DFT results

* non-crystalline In–Ga–Zn oxide with [In]:[Ga]:[Zn] = 1:3:2, Ga atom (bonded to 4 O; 3.67 Å from the defect) at an O vacancy with one H 3.8 Å away (charge -1; as H on metal; the missing O was bonded to 3 Ga; the metals nearest to the vacant site are Ga at 1.4 Å, In at 2.1 Å, Zn at 2.4 Å, Ga at 3.3 Å and Ga at 3.4 Å): LAK on r2SCAN geometries (remark: such values missed their lab check; a learned potential made the glass; metals trap two of the electrons, and in HSE06 such forms are almost never as stable as charge +1) ⁷¹Ga quadrupole coupling constant (C_Q) -17.3 MHz
* fluorinated anatase TiO2(101), with 10.3 F per nm², reaction TiH2* + F* + SiH4(g) → TiH3* + SiH3F(g) at a top Ti atom (originally bonded to 4 O and 2 F), 1.16 nm² cell: HSE06-D3(BJ)//r2SCAN+rVV10 (remark: not checked against measurements; a state may be metastable) reaction energy ΔE for taking up the ligand 1.55 eV
* amorphous SiO₂ with a surface Si-CH₃ density of 4.1 nm⁻², F atom (in C4F5; bonded to C; F-C 1.30 Å) of reacted hexafluorobutadiene (split into C5H3F5 (with CH3 from the slab, with no bond to the surface) and F (on Si)), coverage 0.69 per nm²: HSE06 ΔSCF on r2SCAN+rVV10 geometries (remark: not checked against measurements; one small patch, and a learned potential made the glass; other products may be lower) EB(F 1s) minus EB of F bonded to C in gaseous C₄F₆ (F–C 1.35 Å) -0.11 eV
* IrSi (Pnma), Ta interstitial defect: r2SCAN meta-GGA (remark: not checked against measurements; it pushes an atom of Ir off its site) Ta defect formation energy (reference: elemental bulk Ta) 2.08 eV
* Pd2Al3 (P-3m1), free-standing 1.9 nm thick (10-10) film, 16 atomic layers, both faces Al-terminated: r2SCAN meta-GGA relaxed interlayer distance between layers 1 and 2 from the top 1.173 angstrom, relaxed interlayer distance between layers 2 and 3 from the top 1.214 angstrom, relaxed interlayer distance between layers 3 and 4 from the top 1.164 angstrom
* Cl2 adsorbed on bare Cu(100), coverage 0.99 per nm², reacted: split into 2 × Cl (on Cu), 1 Cl-Cl bond opened: r2SCAN+rVV10 net Bader charge on the adsorbate's original atoms -1.14 e, work function change upon adsorption 0.11 eV
* theta-Al₂O₃ (C2/m), Hf replacing Al complexed with a missing O atom, in its lowest form at each charge: r2SCAN meta-GGA (remark: not checked against measurements) relaxation volume for q = -1, EF at the VBM 8.3 Å^3, relaxation volume (charge state -1, electron reservoir at the CBM) 1.1 Å^3, gradient of formation energy against tensile biaxial strain, (001) plane, charge -1, p-type limit (EF at VBM) -247 meV/%, slope of defect formation energy vs. tensile strain, uniaxial stress along [100], charge -1, Fermi level at the valence band edge 0 meV/%
* rutile GeO₂ (P4₂/mnm), vanadium replacing Ge, charge -1, spin 1, about D2h symmetry, nucleus: O with 3 Ge at 1.87 to 1.92 Å, 3.94 Å from the atom with the most spin, mean of 8 alike: r2SCAN on HSE06 geometries (remark: in a test radical the isotropic part was over 25% off the all-electron value) isotropic ¹⁷O HFCC -0.76 MHz, A_dip(¹⁷O) (A∥ = A_iso + 2A_dip) -0.17 MHz